DFT results

According to harmonic transition-state theory on rev-vdW-DF2, the reaction NH2NH* → NH2N* + H* on Ni(111) (remark: this method missed its lab check on barriers) has a log10 of the forward rate coefficient in s⁻¹ at 200 °C of 3.9, a log10 of the forward rate coefficient in s⁻¹ at 300 °C of 5.8, a log10 of the forward rate coefficient in s⁻¹ at 400 °C of 7.1 and a 300 °C reverse rate constant per site at unit coverages, log10(k/s⁻¹) of 1.7. According to harmonic transition-state theory on rev-vdW-DF2, CH2C(O)CHC(CH2)O(ads) → CH2C(O)CHC(CH)O(ads) + H(ads) on Rh(111) at a N precoverage of 4.0 nm⁻² (1.01 nm² of surface per periodic cell) (remark: this method missed its lab check on clean surfaces' barriers) has a log10 of the forward rate coefficient in s⁻¹ at 200 °C of 1.7, a log10 of the forward rate coefficient in s⁻¹ at 300 °C of 3.9, a log10 of the forward rate coefficient in s⁻¹ at 400 °C of 5.4 and a 300 °C reverse rate constant per site at unit coverages, log10(k/s⁻¹) of 9.7. According to harmonic transition-state theory on RPBE//rev-vdW-DF2, the surface reaction MoO((CH3)3CN)(ads) → MoO(ads) + (CH3)3CN(ads) on Mo(321) has a log10 of the forward rate coefficient in s⁻¹ at 200 °C of 6.3, a log10 of the forward rate coefficient in s⁻¹ at 300 °C of 7.5, a log10 of the forward rate coefficient in s⁻¹ at 400 °C of 8.3 and a 300 °C reverse rate constant per site at unit coverages, log10(k/s⁻¹) of 5.4. At the harmonic transition-state theory on rev-vdW-DF2 level, CH3NCH2(ads) → CH3NCH(ads) + H(ads) on the Ir(111) surface (remark: this method missed its lab check on barriers) shows a log10 of the forward rate coefficient in s⁻¹ at 200 °C of 7.7, a log10 of the forward rate coefficient in s⁻¹ at 300 °C of 8.8, a log10 of the forward rate coefficient in s⁻¹ at 400 °C of 9.5, a 300 °C reverse rate constant per site at unit coverages, log10(k/s⁻¹) of 4.6 and a base-10 logarithm of the reactive sticking coefficient at 300 °C of 0.0. According to harmonic transition-state theory on r2SCAN+rVV10//rev-vdW-DF2, the splitting of adsorbed Al(CH3CH(CH2)CH3)2I into surface-bound Al(CH3CH(CH2)CH3)2 and one iodine adatom on the aluminum-terminated (110) face of Al3Ti (remark: the same calculation in rev-vdW-DF2 missed its lab check on barriers; no saddle, as the path falls straight to the products; further bonds break past the saddle) has a log10 of the forward rate coefficient in s⁻¹ at 200 °C of 13.0, a log10 of the forward rate coefficient in s⁻¹ at 300 °C of 13.1, a log10 of the forward rate coefficient in s⁻¹ at 400 °C of 13.1, a 300 °C reverse rate constant per site at unit coverages, log10(k/s⁻¹) of 11.2 and a base-10 logarithm of the reactive sticking coefficient at 300 °C of 0.0. At the harmonic transition-state theory on rev-vdW-DF2 level, the reaction Ru(cymene)(chd)* → Ru(chd)* + cymene* on Ru(0001) precovered with 10.1 H per nm² (1.59 nm² cell, chd: 1,3-cyclohexadiene, cymene: p-cymene) (remark: this method missed its lab check on clean surfaces' barriers; the search may have missed a lower arrangement of the layer; the path may rise further; only an estimate, as no saddle converged; may be too fast, as any rise to the separated fragments isn't counted) shows a log10 of the forward rate coefficient in s⁻¹ at 200 °C of 3.3, a log10 of the forward rate coefficient in s⁻¹ at 300 °C of 5.0 and a log10 of the forward rate coefficient in s⁻¹ at 400 °C of 6.2. According to harmonic transition-state theory on RPBE//rev-vdW-DF2, decomposition of adsorbed Co(C2H4)Cl to adsorbed CoCl and adsorbed C2H4 on the Co(0001) surface has a log10 of the forward rate coefficient in s⁻¹ at 200 °C of 12.0, a log10 of the forward rate coefficient in s⁻¹ at 300 °C of 12.1, a log10 of the forward rate coefficient in s⁻¹ at 400 °C of 12.2 and a 300 °C reverse rate constant per site at unit coverages, log10(k/s⁻¹) of 10.9. According to harmonic transition-state theory on rev-vdW-DF2, the reaction CH3NHCH* → CH3NHC* + H* on Si-terminated CoSi2(111) (remark: this method missed its lab check on barriers) has a log10 of the forward rate coefficient in s⁻¹ at 200 °C of 5.6, a log10 of the forward rate coefficient in s⁻¹ at 300 °C of 7.1, a log10 of the forward rate coefficient in s⁻¹ at 400 °C of 8.2 and a 300 °C reverse rate constant per site at unit coverages, log10(k/s⁻¹) of 5.8. According to harmonic transition-state theory on rev-vdW-DF2, the dissociation of adsorbed SiClCH2CHCH2 into adsorbed SiCH2CHCH2 and Cl on the Co/Si-terminated CoSi(100) surface (remark: this method missed its lab check on barriers; close to its periodic image, so may depend on the cell's size) has a log10 of the forward rate coefficient in s⁻¹ at 200 °C of 8.9, a log10 of the forward rate coefficient in s⁻¹ at 300 °C of 9.6, a log10 of the forward rate coefficient in s⁻¹ at 400 °C of 10.1 and a 300 °C reverse rate constant per site at unit coverages, log10(k/s⁻¹) of 11.8. At the harmonic transition-state theory on optB88-vdW//rev-vdW-DF2 level, Si2H6* -> 2 SiH3* on Si-terminated tetragonal MoSi2(112) (remark: the same calculation in rev-vdW-DF2 missed its lab check on barriers; DFT didn't follow the whole path) shows a log10 of the forward rate coefficient in s⁻¹ at 200 °C of 5.0, a log10 of the forward rate coefficient in s⁻¹ at 300 °C of 6.2, a log10 of the forward rate coefficient in s⁻¹ at 400 °C of 7.0, a 300 °C reverse rate constant per site at unit coverages, log10(k/s⁻¹) of -5.0 and a base-10 logarithm of the reactive sticking coefficient at 300 °C of -5.2. According to harmonic transition-state theory on r2SCAN+rVV10//rev-vdW-DF2, the reaction Ru(chd)* → Ru(cyclo[CH2CHCHCHCHCH])* + H* on Al-terminated RuAl(100) (chd: 1,3-cyclohexadiene) (remark: the same calculation in rev-vdW-DF2 missed its lab check on barriers; the barrier may be too low, as DFT didn't follow the whole path) has a log10 of the forward rate coefficient in s⁻¹ at 200 °C of 7.9, a log10 of the forward rate coefficient in s⁻¹ at 300 °C of 8.8, a log10 of the forward rate coefficient in s⁻¹ at 400 °C of 9.5 and a 300 °C reverse rate constant per site at unit coverages, log10(k/s⁻¹) of 11.3. At the harmonic transition-state theory on RPBE//rev-vdW-DF2 level, SiCHCH2(ads) → CH2CH(ads) + Si(ads) on the Cu(111) surface (remark: the saddle has no imaginary mode on a rigid slab) shows a log10 of the forward rate coefficient in s⁻¹ at 200 °C of -2.7, a log10 of the forward rate coefficient in s⁻¹ at 300 °C of -0.2, a log10 of the forward rate coefficient in s⁻¹ at 400 °C of 1.6 and a 300 °C reverse rate constant per site at unit coverages, log10(k/s⁻¹) of 12.2. According to harmonic transition-state theory on RPBE//rev-vdW-DF2, the elementary step cyclo[CH2CH2CH2CH2CH]* → cyclo[CH2CH2CH2CHCH]* + H* over Si-terminated IrSi(011) (lattice parameters b < a < c) has a log10 of the forward rate coefficient in s⁻¹ at 200 °C of 3.2, a log10 of the forward rate coefficient in s⁻¹ at 300 °C of 4.9, a log10 of the forward rate coefficient in s⁻¹ at 400 °C of 6.1 and a 300 °C reverse rate constant per site at unit coverages, log10(k/s⁻¹) of 8.3. According to harmonic transition-state theory on RPBE//rev-vdW-DF2, the reaction Ru(cyclo[CCHCHCHCHCH])(chd)* → Ru(chd)* + cyclo[CCHCHCHCHCH]* on Ru/Si-terminated CsCl-type RuSi(110) (chd: 1,3-cyclohexadiene) has a log10 of the forward rate coefficient in s⁻¹ at 200 °C of 7.3, a log10 of the forward rate coefficient in s⁻¹ at 300 °C of 8.3, a log10 of the forward rate coefficient in s⁻¹ at 400 °C of 9.1 and a 300 °C reverse rate constant per site at unit coverages, log10(k/s⁻¹) of 7.5. At the harmonic transition-state theory on RPBE//rev-vdW-DF2 level, scission of SiFN(CH3)2* into SiN(CH3)2* and F* on Si-terminated MnP-type RhSi(011) (cell axes ordered b < a < c) shows a log10 of the forward rate coefficient in s⁻¹ at 200 °C of 7.0, a log10 of the forward rate coefficient in s⁻¹ at 300 °C of 8.2, a log10 of the forward rate coefficient in s⁻¹ at 400 °C of 9.1 and a 300 °C reverse rate constant per site at unit coverages, log10(k/s⁻¹) of 10.9. According to harmonic transition-state theory on rev-vdW-DF2, CHNH2* → CNH2* + H* on the Al-terminated θ-CuAl2(001) surface (remark: this method missed its lab check on barriers) has a log10 of the forward rate coefficient in s⁻¹ at 200 °C of -2.7, a log10 of the forward rate coefficient in s⁻¹ at 300 °C of 0.3, a log10 of the forward rate coefficient in s⁻¹ at 400 °C of 2.4 and a 300 °C reverse rate constant per site at unit coverages, log10(k/s⁻¹) of 10.0. According to harmonic transition-state theory on RPBE//rev-vdW-DF2, the SiH4* + F* -> SiH3* + HF* step on the Si-terminated C54-TiSi2(111) slab (remark: a pose with a barely broken bond is lower; the barrier may be far too high, as the path may not begin at the reactant's lowest pose) has a log₁₀(k1/s⁻¹), forward step, per site with θ = 1 for each adsorbed reactant, T = 200 °C of -8.4, a log₁₀(k1/s⁻¹), forward step, per site with θ = 1 for each adsorbed reactant, T = 300 °C of -5.1 and a log₁₀(k1/s⁻¹), forward step, per site with θ = 1 for each adsorbed reactant, T = 400 °C of -2.9. According to harmonic transition-state theory on optB88-vdW//rev-vdW-DF2, the dissociation of adsorbed SiClF into adsorbed SiF and Cl on the Ni/Si-terminated NiSi(111) surface (remark: the same calculation in rev-vdW-DF2 missed its lab check on barriers; no saddle, as the path falls straight to the products) has a log10 of the forward rate coefficient in s⁻¹ at 200 °C of 9.2, a log10 of the forward rate coefficient in s⁻¹ at 300 °C of 9.8, a log10 of the forward rate coefficient in s⁻¹ at 400 °C of 10.1 and a 300 °C reverse rate constant per site at unit coverages, log10(k/s⁻¹) of 4.3. At the harmonic transition-state theory on rev-vdW-DF2 level, CH3CHCH(ads) → CH3CCH(ads) + H(ads) on Si-terminated NbSi2(10-12) (remark: this method missed its lab check on barriers) shows a log10 of the forward rate coefficient in s⁻¹ at 200 °C of 6.3, a log10 of the forward rate coefficient in s⁻¹ at 300 °C of 7.3, a log10 of the forward rate coefficient in s⁻¹ at 400 °C of 8.0 and a 300 °C reverse rate constant per site at unit coverages, log10(k/s⁻¹) of 5.8. According to harmonic transition-state theory on RPBE//rev-vdW-DF2, the reaction Al(N(CH3)2)Cl* → Al(N(CH3)2)* + Cl* on Al-terminated γ-TiAl(110) has a log10 of the forward rate coefficient in s⁻¹ at 200 °C of 3.9, a log10 of the forward rate coefficient in s⁻¹ at 300 °C of 5.5, a log10 of the forward rate coefficient in s⁻¹ at 400 °C of 6.5 and a 300 °C reverse rate constant per site at unit coverages, log10(k/s⁻¹) of 12.7.